{"compound": "Co3B", "space_group": "Pnma", "method": "rev-vdW-DF2", "shortest B-B distance [Å]": 3.044, "shortest B-Co distance [Å]": 2.013, "shortest Co-Co distance [Å]": 2.420}
{"compound": "WB4", "space_group": "P63/mmc", "method": "rev-vdW-DF2", "shortest B-B distance [Å]": 1.724, "shortest B-W distance [Å]": 2.242, "shortest W-W distance [Å]": 2.951}